DFT results

r2SCAN-L run on CoPt2Ni [R-3m] finished: net magnetization = 0.80 μB per atom
DFT-HSE06 run on monoclinic Ni5Ge [No. 12], (100) surface, thickness t = 11.0 Å (remark: doubtful: the run may have ended in a false, metastable or unconverged electronic or spin state) finished: net magnetization = 0.52 μB per atom